First-principles data

When AsSeTe [C2/m, no. 12] is calculated with r2SCAN + spin-orbit coupling (remark: The undoped crystal's own electrons and holes change the coefficient by 10 μV/K or more up to 10¹⁹ per cm³ at 600 K and up to 10¹⁹ at 900 K, and the second set's often at heavier doping and lower temperature too. Those values hang on the gap, and on giving electrons and holes the same relaxation time. r2SCAN usually makes a gap too narrow. HSE06 gives these bands a gap of 0.43 eV), the relaxation-time-normalized electrical conductivity of the undoped crystal along its most conductive axis at 300 K is 0.031 ×10¹⁸ per Ω m s, the relaxation-time-normalized electrical conductivity of the undoped crystal along its most conductive axis at 600 K is 0.63 ×10¹⁸ per Ω m s, the relaxation-time-normalized electrical conductivity of the undoped crystal along its most conductive axis at 900 K is 3.1 ×10¹⁸ per Ω m s, the σ_2/τ (undoped, 300 K) is 0.018 ×10¹⁸ per Ω m s, the σ_2/τ (undoped, 600 K) is 0.46 ×10¹⁸ per Ω m s and the σ_2/τ (undoped, 900 K) is 2.3 ×10¹⁸ per Ω m s. We ran r2SCAN + spin-orbit coupling on CdAlSbS [R3m] (remark: The undoped crystal's own electrons and holes change the coefficient by 10 μV/K or more up to 10¹⁸ per cm³ at 600 K and up to 10¹⁹ at 900 K, and the second set's often at heavier doping and lower temperature too. Those values hang on the gap, and on giving electrons and holes the same relaxation time. r2SCAN usually makes a gap too narrow. HSE06 gives these bands a gap of 0.83 eV) and found that its intrinsic conductivity normalised by the relaxation time τ at 300 K is 6.6e-05 ×10¹⁸ per Ω m s, its intrinsic conductivity normalised by the relaxation time τ at 600 K is 0.022 ×10¹⁸ per Ω m s and its intrinsic conductivity normalised by the relaxation time τ at 900 K is 0.19 ×10¹⁸ per Ω m s. When 2H-GaS is calculated with r2SCAN + spin-orbit coupling, the intrinsic conductivity normalised by the relaxation time τ at 900 K is 8.8e-05 ×10¹⁸ per Ω m s. We ran HSE06 + spin-orbit coupling on GeYZn [P6_3/mmc, no. 194] and found that its undoped electrical conductivity over relaxation time along the a axis at 300 K is 190 ×10¹⁸ per Ω m s, its undoped electrical conductivity over relaxation time along the a axis at 600 K is 190 ×10¹⁸ per Ω m s, its undoped electrical conductivity over relaxation time along the a axis at 900 K is 190 ×10¹⁸ per Ω m s, its intrinsic c-axis conductivity per unit relaxation time (σ_c/τ) at T = 300 K is 100 ×10¹⁸ per Ω m s, its intrinsic c-axis conductivity per unit relaxation time (σ_c/τ) at T = 600 K is 100 ×10¹⁸ per Ω m s and its intrinsic c-axis conductivity per unit relaxation time (σ_c/τ) at T = 900 K is 100 ×10¹⁸ per Ω m s. We ran HSE06 + spin-orbit coupling on Ag2GeSe4Sr [I222, no. 23] and found that its undoped electrical conductivity over relaxation time along the a axis at 600 K is 0.0031 ×10¹⁸ per Ω m s, its undoped electrical conductivity over relaxation time along the a axis at 900 K is 0.063 ×10¹⁸ per Ω m s, its b-axis electrical conductivity per relaxation time σ/τ of the undoped material at 600 K is 0.0024 ×10¹⁸ per Ω m s, its b-axis electrical conductivity per relaxation time σ/τ of the undoped material at 900 K is 0.050 ×10¹⁸ per Ω m s, its intrinsic c-axis conductivity per unit relaxation time (σ_c/τ) at T = 600 K is 0.0015 ×10¹⁸ per Ω m s and its intrinsic c-axis conductivity per unit relaxation time (σ_c/τ) at T = 900 K is 0.031 ×10¹⁸ per Ω m s. When AlBa2Te4 [P2_1/m, no. 11] is calculated with HSE06 + spin-orbit coupling, the relaxation-time-normalized electrical conductivity of the undoped crystal along its most conductive axis at 300 K is 600 ×10¹⁸ per Ω m s, the relaxation-time-normalized electrical conductivity of the undoped crystal along its most conductive axis at 600 K is 590 ×10¹⁸ per Ω m s, the relaxation-time-normalized electrical conductivity of the undoped crystal along its most conductive axis at 900 K is 590 ×10¹⁸ per Ω m s, the σ_2/τ (undoped, 300 K) is 0.15 ×10¹⁸ per Ω m s, the σ_2/τ (undoped, 600 K) is 0.15 ×10¹⁸ per Ω m s and the σ_2/τ (undoped, 900 K) is 0.15 ×10¹⁸ per Ω m s. When Cs2O4U [I4/mmm, no. 139] is calculated with r2SCAN + spin-orbit coupling, the undoped electrical conductivity over relaxation time along the a axis at 900 K is 0.0010 ×10¹⁸ per Ω m s and the intrinsic c-axis conductivity per unit relaxation time (σ_c/τ) at T = 900 K is 0.00045 ×10¹⁸ per Ω m s. When Cd2O3Zn [Imm2, no. 44] is calculated with r2SCAN + spin-orbit coupling (remark: The undoped crystal's own electrons and holes change the coefficient by 10 μV/K or more up to 10¹⁸ per cm³ at 300 K, up to 10²⁰ at 600 K and up to 10²⁰ at 900 K, and the second set's often at heavier doping and lower temperature too. Those values, of which some even have their sign reversed, hang on the gap, and on giving electrons and holes the same relaxation time. r2SCAN usually makes a gap too narrow. HSE06 gives these bands a gap of 1.25 eV), the intrinsic c-axis conductivity per unit relaxation time (σ_c/τ) at T = 300 K is 0.033 ×10¹⁸ per Ω m s, the intrinsic c-axis conductivity per unit relaxation time (σ_c/τ) at T = 600 K is 0.63 ×10¹⁸ per Ω m s and the intrinsic c-axis conductivity per unit relaxation time (σ_c/τ) at T = 900 K is 2.0 ×10¹⁸ per Ω m s. We ran HSE06 + spin-orbit coupling on half-Heusler HfPdSn [F-43m] and found that its intrinsic conductivity normalised by the relaxation time τ at 300 K is 8.8e-05 ×10¹⁸ per Ω m s, its intrinsic conductivity normalised by the relaxation time τ at 600 K is 0.057 ×10¹⁸ per Ω m s and its intrinsic conductivity normalised by the relaxation time τ at 900 K is 0.62 ×10¹⁸ per Ω m s. When half-Heusler CuMgSb is calculated with HSE06 + spin-orbit coupling, the intrinsic conductivity normalised by the relaxation time τ at 300 K is 91 ×10¹⁸ per Ω m s, the intrinsic conductivity normalised by the relaxation time τ at 600 K is 93 ×10¹⁸ per Ω m s and the intrinsic conductivity normalised by the relaxation time τ at 900 K is 97 ×10¹⁸ per Ω m s. When Na2PdSe2 [Cmc21] is calculated with r2SCAN + spin-orbit coupling (remark: The undoped crystal's own electrons and holes change the coefficient by 10 μV/K or more up to 10¹⁹ per cm³ at 900 K, and the second set's often at heavier doping and lower temperature too. Those values, of which some even have their sign reversed, hang on the gap, and on giving electrons and holes the same relaxation time. r2SCAN usually makes a gap too narrow. HSE06 gives these bands a gap of 1.54 eV), the intrinsic conductivity normalised by the relaxation time τ at 600 K is 0.0021 ×10¹⁸ per Ω m s and the intrinsic conductivity normalised by the relaxation time τ at 900 K is 0.074 ×10¹⁸ per Ω m s. We ran r2SCAN + spin-orbit coupling on WC-type NNb (remark: The undoped crystal's own electrons and holes change the coefficient by 10 μV/K or more up to 10²⁰ per cm³ at 300 K, up to 10²¹ at 600 K and up to 10²¹ at 900 K, and the second set's often at heavier doping and lower temperature too. Those values hang on the overlap, and on giving electrons and holes the same relaxation time. r2SCAN can close a real gap. HSE06 gives these bands no gap) and found that its intrinsic conductivity normalised by the relaxation time τ at 300 K is 32 ×10¹⁸ per Ω m s, its intrinsic conductivity normalised by the relaxation time τ at 600 K is 35 ×10¹⁸ per Ω m s and its intrinsic conductivity normalised by the relaxation time τ at 900 K is 41 ×10¹⁸ per Ω m s. We ran r2SCAN + spin-orbit coupling on AuBS2 [C2/c, no. 15] and found that its relaxation-time-normalized electrical conductivity of the undoped crystal along its most conductive axis at 900 K is 0.0013 ×10¹⁸ per Ω m s, its σ_2/τ (undoped, 900 K) is 0.00080 ×10¹⁸ per Ω m s and its lowest principal conductivity over scattering time at 900 K without doping is 0.00041 ×10¹⁸ per Ω m s. We ran HSE06 + spin-orbit coupling on Cu3Se2Tl [C2/m, no. 12] and found that its relaxation-time-normalized electrical conductivity of the undoped crystal along its most conductive axis at 300 K is 2.9e-05 ×10¹⁸ per Ω m s, its relaxation-time-normalized electrical conductivity of the undoped crystal along its most conductive axis at 600 K is 0.035 ×10¹⁸ per Ω m s, its relaxation-time-normalized electrical conductivity of the undoped crystal along its most conductive axis at 900 K is 0.47 ×10¹⁸ per Ω m s, its σ_2/τ (undoped, 300 K) is 1.4e-05 ×10¹⁸ per Ω m s, its σ_2/τ (undoped, 600 K) is 0.018 ×10¹⁸ per Ω m s and its σ_2/τ (undoped, 900 K) is 0.24 ×10¹⁸ per Ω m s. When In2STe2 [Imm2, no. 44] is calculated with r2SCAN + spin-orbit coupling, the undoped electrical conductivity over relaxation time along the a axis at 900 K is 0.0013 ×10¹⁸ per Ω m s, the b-axis electrical conductivity per relaxation time σ/τ of the undoped material at 900 K is 0.0020 ×10¹⁸ per Ω m s and the intrinsic c-axis conductivity per unit relaxation time (σ_c/τ) at T = 900 K is 0.0010 ×10¹⁸ per Ω m s. When DyPt3B [P4mm] is calculated with hybrid DFT (HSE06), the undoped electrical conductivity over relaxation time along the a axis at 300 K is 390 ×10¹⁸ per Ω m s, the undoped electrical conductivity over relaxation time along the a axis at 600 K is 400 ×10¹⁸ per Ω m s, the undoped electrical conductivity over relaxation time along the a axis at 900 K is 400 ×10¹⁸ per Ω m s, the intrinsic c-axis conductivity per unit relaxation time (σ_c/τ) at T = 300 K is 500 ×10¹⁸ per Ω m s, the intrinsic c-axis conductivity per unit relaxation time (σ_c/τ) at T = 600 K is 500 ×10¹⁸ per Ω m s and the intrinsic c-axis conductivity per unit relaxation time (σ_c/τ) at T = 900 K is 500 ×10¹⁸ per Ω m s.